First-principles data

[r2SCAN+rVV10] β-Si3N4(0001) surface terminated with 6.0 NH2 and 6.0 NH per nm², band of the antisymmetric deformation of CH3 bonded to C (4 modes per cell) at the reacting site after the step Ru(dmbd)(CO)3 → Ru(dmbd)(CO)2* + CO (dmbd = 2,3-dimethylbutadiene), lateral cell size 1.5 nm² (remark: such values missed their lab check in r2SCAN+rVV10; the product may have lower forms): harmonic wavenumber of the band's lowest mode = 1449 cm-1, harmonic wavenumber of the band's highest mode = 1480 cm-1
[r2SCAN+rVV10] alpha-cristobalite SiO2 (101) surface carrying 4.9 × 10¹⁴ single silanols/cm², band of the O-H stretch of weakly hydrogen-bonded OH bonded to Si (2 modes per cell) at the reacting site before the step O-SiMe3* + [AlMe2(OiPr)]2 → O-Al2Me3(OiPr)2* + SiMe4 (earlier: SiMe3(NMe2) binds at O-H and loses NMe2 as HNMe2), lateral cell size 1.6 nm² (remark: such values missed their lab check in r2SCAN+rVV10): harmonic wavenumber of the band's lowest mode = 3742 cm-1, harmonic wavenumber of the band's highest mode = 3760 cm-1